- Ti3Tl on amorphous HfO2: r²SCAN (remark: a learned potential made the glass) work function of the parted electrode 3.51 eV, unrelaxed work of separation 2.75 J/m²
- a-ZrO2 with a W metal gate: r²SCAN (remark: a learned potential made the glass) work function of the parted electrode 4.29 eV, unrelaxed work of separation 3.15 J/m²
- a-Al2O3 with a Ta3Os metal gate: r²SCAN (remark: a learned potential made the glass) work function of the parted electrode 3.92 eV, unrelaxed work of separation 3.05 J/m²
- a-Al2O3 with a CoPt metal gate: r²SCAN (remark: a learned potential made the glass) work function of the parted electrode 4.79 eV, unrelaxed work of separation 1.44 J/m²
- a-ZrO2 with a Ru3Ta metal gate: r²SCAN (remark: a learned potential made the glass) work function of the parted electrode 4.31 eV, unrelaxed work of separation 2.65 J/m²
- a-ZrO2 with an Y3Ti metal gate: r²SCAN (remark: a learned potential made the glass) work function of the parted electrode 3.09 eV
- a-HfSiO4 with a Ga3Cr metal gate: r²SCAN (remark: a learned potential made the glass) work function of the parted electrode 4.31 eV, unrelaxed work of separation 0.455 J/m²
- a-HfO2 with a Mn3Co metal gate: r²SCAN (remark: a learned potential made the glass) work function of the parted electrode 4.33 eV, unrelaxed work of separation 2.77 J/m²
- a-Al2O3 with a Fe3Ti metal gate: r²SCAN (remark: a learned potential made the glass) work function of the parted electrode 3.56 eV, unrelaxed work of separation 3.05 J/m²
- a-ZrO2 with a Ti3Hf metal gate: r²SCAN (remark: a learned potential made the glass) work function of the parted electrode 3.59 eV, unrelaxed work of separation 4.57 J/m²
- BaGa on amorphous HfO2: r²SCAN (remark: a learned potential made the glass) work function of the parted electrode 2.31 eV, unrelaxed work of separation 2.20 J/m²
- MnPb on amorphous HfO2: r²SCAN (remark: a learned potential made the glass) work function of the parted electrode 3.95 eV, unrelaxed work of separation 0.323 J/m²
- LuPd on amorphous Al2O3: r²SCAN (remark: a learned potential made the glass) work function of the parted electrode 3.05 eV, unrelaxed work of separation 2.87 J/m²
- a-HfO2 with a MoSc metal gate: r²SCAN (remark: a learned potential made the glass) work function of the parted electrode 3.17 eV, unrelaxed work of separation 3.68 J/m²
- Be3Ti on amorphous ZrO2: r²SCAN (remark: a learned potential made the glass) work function of the parted electrode 3.99 eV, unrelaxed work of separation 3.69 J/m²
- a-HfO2 with a Hf3Ga metal gate: r²SCAN (remark: a learned potential made the glass) work function of the parted electrode 3.56 eV, unrelaxed work of separation 3.64 J/m²